Simulation summary

gas-phase reaction Zn(NEt2)2 + H2O → Zn(NEt2)(OH) + HNEt2
functional: transition-state theory on ωB97M(2)//PBE0-D3(BJ)
remark: not checked against measurements; the saddle lies below the separated products; the reactants first form a complex; the barrier from the reactants' complex may be much higher
log10(k′/s⁻¹), with k′ the pseudo-first-order rate constant at 100 Pa co-reactant and 200 °C: 4.3
log10(k′/s⁻¹), with k′ the pseudo-first-order rate constant at 100 Pa co-reactant and 300 °C: 4.0
log10(k′/s⁻¹), with k′ the pseudo-first-order rate constant at 100 Pa co-reactant and 400 °C: 3.9

gas-phase reaction Rh(Me-amd)(cod) + H2 → RhH(cod) + HMe-amd, Me-amd: N,N'-dimethylacetamidinato, cod: 1,5-cyclooctadiene
functional: transition-state theory on CCSD(T)//PBE0-D3(BJ)
remark: not checked against measurements; the saddle lies below the separated products; oxidative addition wasn't searched
log10(k′/s⁻¹), with k′ the pseudo-first-order rate constant at 100 Pa co-reactant and 200 °C: -6.2
log10(k′/s⁻¹), with k′ the pseudo-first-order rate constant at 100 Pa co-reactant and 300 °C: -3.5
log10(k′/s⁻¹), with k′ the pseudo-first-order rate constant at 100 Pa co-reactant and 400 °C: -2.5

gas-phase reaction RuCp(dmpd) + H2 → Ru(dmpd)H + CpH, dmpd: 2,4-dimethylpentadienyl
functional: transition-state theory on ωB97M-V//PBE0-D3(BJ)
remark: not checked against measurements; the saddle lies below the separated products; oxidative addition wasn't searched
log10(k′/s⁻¹), with k′ the pseudo-first-order rate constant at 100 Pa co-reactant and 200 °C: -22.0
log10(k′/s⁻¹), with k′ the pseudo-first-order rate constant at 100 Pa co-reactant and 300 °C: -16.4
log10(k′/s⁻¹), with k′ the pseudo-first-order rate constant at 100 Pa co-reactant and 400 °C: -12.5

gas-phase reaction SnBr4 + NH3 → SnBr3(NH2) + HBr
functional: transition-state theory on ωB97M-V//PBE0-D3(BJ)
remark: not checked against measurements; the saddle lies below the separated products; the barrier from the reactants' complex may be much higher
log10(k′/s⁻¹), with k′ the pseudo-first-order rate constant at 100 Pa co-reactant and 200 °C: -5.0
log10(k′/s⁻¹), with k′ the pseudo-first-order rate constant at 100 Pa co-reactant and 300 °C: -3.6
log10(k′/s⁻¹), with k′ the pseudo-first-order rate constant at 100 Pa co-reactant and 400 °C: -2.5

gas-phase reaction SnI4 + HF → SnFI3 + HI
functional: transition-state theory on CCSD(T)//PBE0-D3(BJ)
remark: not checked against measurements; the barrier from the reactants' complex may be much higher
log10(k′/s⁻¹), with k′ the pseudo-first-order rate constant at 100 Pa co-reactant and 200 °C: -7.6
log10(k′/s⁻¹), with k′ the pseudo-first-order rate constant at 100 Pa co-reactant and 300 °C: -5.6
log10(k′/s⁻¹), with k′ the pseudo-first-order rate constant at 100 Pa co-reactant and 400 °C: -4.3

the gas-phase reaction ZnMe2 + H2O → ZnMe(OH) + CH4
functional: transition-state theory on ωB97M-V//PBE0-D3(BJ)
remark: not checked against measurements; the barrier from the reactants' complex may be much higher
log10(k′/s⁻¹), with k′ the pseudo-first-order rate constant at 100 Pa co-reactant and 200 °C: -5.3
log10(k′/s⁻¹), with k′ the pseudo-first-order rate constant at 100 Pa co-reactant and 300 °C: -3.6
log10(k′/s⁻¹), with k′ the pseudo-first-order rate constant at 100 Pa co-reactant and 400 °C: -2.5

gas-phase reaction SiH3(NSi2H6) + NH3 → SiH3(NH2) + disilazane, NSi2H6: disilylamido
functional: transition-state theory on ωB97M(2)//PBE0-D3(BJ)
remark: not checked against measurements; the barrier from the reactants' complex may be much higher
log10(k′/s⁻¹), with k′ the pseudo-first-order rate constant at 100 Pa co-reactant and 200 °C: -11.5
log10(k′/s⁻¹), with k′ the pseudo-first-order rate constant at 100 Pa co-reactant and 300 °C: -9.1
log10(k′/s⁻¹), with k′ the pseudo-first-order rate constant at 100 Pa co-reactant and 400 °C: -7.4

the gas-phase reaction Ga(OEt)3 + H2S → Ga(OEt)2(SH) + EtOH
functional: transition-state theory on PBE0-D3(BJ)
remark: not checked against measurements; the reactants first form a complex; the barrier from the reactants' complex may be much higher
log10(k′/s⁻¹), with k′ the pseudo-first-order rate constant at 100 Pa co-reactant and 200 °C: 5.5
log10(k′/s⁻¹), with k′ the pseudo-first-order rate constant at 100 Pa co-reactant and 300 °C: 4.9
log10(k′/s⁻¹), with k′ the pseudo-first-order rate constant at 100 Pa co-reactant and 400 °C: 4.5

gas-phase reaction MgEt2 + H2O → MgEt(OH) + C2H6
functional: transition-state theory on ωB97M-V//PBE0-D3(BJ)
remark: not checked against measurements; the reactants first form a complex; the barrier from the reactants' complex may be much higher
log10(k′/s⁻¹), with k′ the pseudo-first-order rate constant at 100 Pa co-reactant and 200 °C: 6.4
log10(k′/s⁻¹), with k′ the pseudo-first-order rate constant at 100 Pa co-reactant and 300 °C: 5.8
log10(k′/s⁻¹), with k′ the pseudo-first-order rate constant at 100 Pa co-reactant and 400 °C: 5.4

gas-phase reaction AuMe3(PMe3) + NH3 → AuMe2(NH2)(PMe3) + CH4
functional: transition-state theory on PBE0-D3(BJ)
remark: not checked against measurements; the barrier from the reactants' complex may be much higher
log10(k′/s⁻¹), with k′ the pseudo-first-order rate constant at 100 Pa co-reactant and 200 °C: -15.9
log10(k′/s⁻¹), with k′ the pseudo-first-order rate constant at 100 Pa co-reactant and 300 °C: -12.6
log10(k′/s⁻¹), with k′ the pseudo-first-order rate constant at 100 Pa co-reactant and 400 °C: -10.3

gas-phase reaction MoO2F2 + SiH4 → MoO2HF + SiH3F
functional: transition-state theory on PBE0-D3(BJ)
remark: not checked against measurements
log10(k′/s⁻¹), with k′ the pseudo-first-order rate constant at 100 Pa co-reactant and 200 °C: -4.5
log10(k′/s⁻¹), with k′ the pseudo-first-order rate constant at 100 Pa co-reactant and 300 °C: -3.2
log10(k′/s⁻¹), with k′ the pseudo-first-order rate constant at 100 Pa co-reactant and 400 °C: -2.3

the gas-phase reaction AlH3 + H2O → AlH2(OH) + H2
functional: transition-state theory on r2SCAN-D4//PBE0-D3(BJ)
remark: not checked against measurements; the reactants first form a complex; the barrier from the reactants' complex may be much higher; at the collision or kT/h limit
log10(k′/s⁻¹), with k′ the pseudo-first-order rate constant at 100 Pa co-reactant and 200 °C: 7.1
log10(k′/s⁻¹), with k′ the pseudo-first-order rate constant at 100 Pa co-reactant and 300 °C: 7.0